Li4RuIrO6 (C2)
functional: GGA-PBEsol
largest single-site spin moment (m_max): 1.609 μ_B

ZrMo3Te8 (Pm)
functional: rVV10
atomic volume: 27.2 Å^3/atom

beta-TaNO
functional: GGA-PBEsol
conduction-band effective mass: 0.79 m_0

CuSbF2Br2 (Pmn2_1)
functional: PET-MAD-S 1.6+D3(BJ) (machine-learned potential)
atomic volume: 19.2 Å^3/atom

CuAlNF (P3m1)
functional: HSEsol
calculated VBM–CBM gap: 2.24 eV

SnGe3Te4 (Pm), (001) in-plane biaxial strain of -3%
functional: LAK
remark: doubtful
density of states within about 0.2 eV of the Fermi energy: 0.069 states/eV per atom

CuO (F-43m)
functional: SCAN
calculated VBM–CBM gap: 0.00 eV

MgY2O4 (I4/mmm), under 8 GPa pressure
functional: HSE06@PBE
calculated Eg (direct): 4.940 eV